Simulation summary

a HoRhIn(11-21) slab [P-62m, hexagonal] was studied in RPBE, where its energy of hydrogen adsorption with the revised Perdew–Burke–Ernzerhof (RPBE) functional equals -0.35 eV, its DFT-RPBE OH adsorption energy equals -1.44 eV and its DFT-RPBE adsorption energy of atomic hydrogen minus that of OH equals 1.09 eV.
Within RPBE, a LaIrSi3(100) slab [I4mm, tetragonal] is found to have an energy of hydrogen adsorption with the revised Perdew–Burke–Ernzerhof (RPBE) functional of -0.28 eV, a DFT-RPBE CH3 adsorption energy of 0.49 eV and a DFT-RPBE adsorption energy of atomic hydrogen minus that of CH3 of -0.77 eV.
a Mn6Fe7(0001) slab [R-3m, rhombohedral] was studied in RPBE, where its energy of hydrogen adsorption with the revised Perdew–Burke–Ernzerhof (RPBE) functional equals -0.551 eV.
Within RPBE, a LiCuP(001) slab [C2/m, monoclinic] (slab: large) is found to have an energy of hydrogen adsorption with the revised Perdew–Burke–Ernzerhof (RPBE) functional of -0.22 eV.
Within RPBE, a CaNi(0001) slab [R-3m, rhombohedral] is found to have an energy of hydrogen adsorption with the revised Perdew–Burke–Ernzerhof (RPBE) functional of -0.46 eV, an energy of oxygen adsorption with the revised Perdew–Burke–Ernzerhof (RPBE) functional of -1.86 eV and a DFT-RPBE ΔΔE_ads(H − O) of 1.40 eV.
The (010) surface of RbPtAs [Cmcm] (slab: large) was studied in RPBE (remark: relaxed again to a volume 9% larger than its try's), where its energy of hydrogen adsorption with the revised Perdew–Burke–Ernzerhof (RPBE) functional equals 0.43 eV, its energy of oxygen adsorption with the revised Perdew–Burke–Ernzerhof (RPBE) functional equals 0.24 eV and its DFT-RPBE ΔΔE_ads(H − O) equals 0.19 eV.
The (010) surface of AuGeTe [Pca21] was studied in RPBE, where its energy of hydrogen adsorption with the revised Perdew–Burke–Ernzerhof (RPBE) functional equals 0.57 eV.
Within RPBE, a (10-10)-oriented surface of kotulskite (palladium monotelluride) [P63/mmc, hexagonal] is found to have an energy of hydrogen adsorption with the revised Perdew–Burke–Ernzerhof (RPBE) functional of 0.25 eV, an energy of sulfur adsorption with the revised Perdew–Burke–Ernzerhof (RPBE) functional of 0.63 eV and a DFT-RPBE ΔΔE_ads(H − S) of -0.38 eV.
Within RPBE, a Pd3S8(10-11) slab [R-3, rhombohedral] (remark: relaxed again to a volume 8% larger than its try's) is found to have an energy of hydrogen adsorption with the revised Perdew–Burke–Ernzerhof (RPBE) functional of -0.13 eV, an energy of oxygen adsorption with the revised Perdew–Burke–Ernzerhof (RPBE) functional of 1.38 eV and a DFT-RPBE ΔΔE_ads(H − O) of -1.51 eV.
Within RPBE, C54 TiSi2 [Fddd] is found to have an energy of hydrogen adsorption with the revised Perdew–Burke–Ernzerhof (RPBE) functional of -0.12 eV.
a LaMg2Pd(010) slab [Cmcm, orthorhombic] was studied in RPBE, where its energy of hydrogen adsorption with the revised Perdew–Burke–Ernzerhof (RPBE) functional equals -0.66 eV, its DFT-RPBE CO adsorption energy equals -1.35 eV and its DFT-RPBE adsorption energy of atomic hydrogen minus that of CO equals 0.69 eV.
a LaMg2Ni9(02-21) slab [R-3m, rhombohedral] was studied in RPBE, where its energy of hydrogen adsorption with the revised Perdew–Burke–Ernzerhof (RPBE) functional equals -0.64 eV, its energy of oxygen adsorption with the revised Perdew–Burke–Ernzerhof (RPBE) functional equals -1.30 eV and its DFT-RPBE ΔΔE_ads(H − O) equals 0.66 eV.
a V3Te2(001) slab [I4/mmm, tetragonal] was studied in RPBE, where its energy of hydrogen adsorption with the revised Perdew–Burke–Ernzerhof (RPBE) functional equals 0.64 eV.
a TaMnAl(011) slab [Imma, orthorhombic] was studied in RPBE, where its energy of hydrogen adsorption with the revised Perdew–Burke–Ernzerhof (RPBE) functional equals -0.77 eV, its energy of sulfur adsorption with the revised Perdew–Burke–Ernzerhof (RPBE) functional equals -2.71 eV and its DFT-RPBE ΔΔE_ads(H − S) equals 1.94 eV.
Within RPBE, a HoTaN2(10-10) slab [P63/mmc, hexagonal] (slab: large) is found to have an energy of hydrogen adsorption with the revised Perdew–Burke–Ernzerhof (RPBE) functional of -0.69 eV, an energy of nitrogen adsorption with the revised Perdew–Burke–Ernzerhof (RPBE) functional of -1.44 eV and a DFT-RPBE ΔΔE_ads(H − N) of 0.748 eV.
Within RPBE, the (100) surface of Cu2HgSiTe2S2 [C2] is found to have an energy of hydrogen adsorption with the revised Perdew–Burke–Ernzerhof (RPBE) functional of 1.10 eV.